Simulation summary

- Cu2Eu3Se4 in R-3m, No. 166: HSE (remark: the magnetic order is undecided) net magnetic moment μ 2.3 μB/atom
- AuHNi3 in Pm-3m, No. 221: r²SCAN (remark: the magnetic order is undecided) net magnetic moment μ 0.0 μB/atom
- FeO6OsSr2 in I4/m, No. 87: r²SCAN+U net magnetic moment μ 0.0 μB/atom
- B4Si3 in P2/m, No. 10: r²SCAN net magnetic moment μ 0.0 μB/atom
- IrPdS5Zn2 in P21, No. 4: r²SCAN+rVV10 net magnetic moment μ 0.0 μB/atom
- SrSn2Bi2As4 in P-3m1: GGA-PBEsol net magnetic moment μ 0.0 μB/atom
- Cu3Pd9Rb8S16 in Cm, No. 8: r²SCAN+rVV10 net magnetic moment μ 0.0 μB/atom
- CrFSe3Zr in P21/m, No. 11: r²SCAN+rVV10 (remark: the magnetic order is undecided) net magnetic moment μ 0.5 μB/atom
- GeIr5Mo4 in Cmcm, No. 63: r²SCAN net magnetic moment μ 0.0 μB/atom
- La2PdS5 in Pnma, No. 62: r²SCAN+rVV10 net magnetic moment μ 0.0 μB/atom
- NiSb3O6 in P42: r²SCAN+U+rVV10 net magnetic moment μ 0.0 μB/atom
- AlCa3Cu3Nd3O12 in P4/nmm, No. 129: r²SCAN (remark: 4f moments left out) net magnetic moment μ 0.0 μB/atom
- BrF3NaSb in R32, No. 155: r²SCAN net magnetic moment μ 0.0 μB/atom
- MoN4Y2 in Imma, No. 74: r²SCAN net magnetic moment μ 0.0 μB/atom
- AlFeGe2 in P42/mnm, No. 136: r²SCAN net magnetic moment μ 0.5 μB/atom
- cubic Cu2Te: r²SCAN net magnetic moment μ 0.0 μB/atom
- Cr2PdRb2Se2Te2 in Fmm2, No. 42: r²SCAN+rVV10 net magnetic moment μ 0.0 μB/atom
- GaPtTaTe5 in C2/m, No. 12: r²SCAN+rVV10 net magnetic moment μ 0.0 μB/atom
- Cu2NiW in Pm, No. 6: r²SCAN net magnetic moment μ 0.0 μB/atom
- AgO in P21/c, No. 14: r²SCAN+U net magnetic moment μ 0.0 μB/atom
- Mg3Ru2 in P4132, No. 213: r²SCAN net magnetic moment μ 0.0 μB/atom
- CoIn5Ni2 in C222, No. 21: r²SCAN (remark: the magnetic order is undecided) net magnetic moment μ 0.2 μB/atom
- Ag2O5SiZn2 in P1, No. 1: r²SCAN net magnetic moment μ 0.0 μB/atom
- GaOSr in P2/m, No. 10: r²SCAN net magnetic moment μ 0.0 μB/atom
- H2Hf3Mg2N8Ta2 in P-3m1, No. 164: r²SCAN net magnetic moment μ 0.0 μB/atom
- NiBe2 in Pnma: r²SCAN net magnetic moment μ 0.0 μB/atom
- AsCu3S4 in I-42m, No. 121: r²SCAN+rVV10 net magnetic moment μ 0.0 μB/atom
- Br2Mn2S in Cmcm, No. 63: r²SCAN+rVV10 net magnetic moment μ 0.0 μB/atom
- Ag2ZnSb in P4/nmm: r²SCAN+rVV10 net magnetic moment μ 0.0 μB/atom
- Ag5S3 in Amm2, No. 38: r²SCAN+rVV10 net magnetic moment μ 0.0 μB/atom
- Al4Mo6O15 in P1, No. 1: r²SCAN+U net magnetic moment μ 0.0 μB/atom
- BiCu5Y2 in R-3m, No. 166: r²SCAN net magnetic moment μ 0.0 μB/atom